Computed values

Task: estimate the HSE06@PBE result for monoclinic PtSnS2Se2 in P2/m, No. 10.
Answer: calculated VBM–CBM gap 0.64 eV

Task: estimate the HSE06 hybrid DFT result for the (11-20) surface of Hg3SSeTe in P3m1 (6.7 Å film).
Answer: calculated VBM–CBM gap 1.42 eV

Task: estimate the SCAN result for orthorhombic Ga2In2Sb3P in Fmm2, No. 42.
Answer: calculated VBM–CBM gap 0.00 eV

Task: estimate the HSE06 hybrid DFT result for the trigonal ordered Sc0.5Ga0.5N(11-20) surface in P3m1, No. 156 (d_slab = 10.1 Å).
Answer: calculated VBM–CBM gap 3.00 eV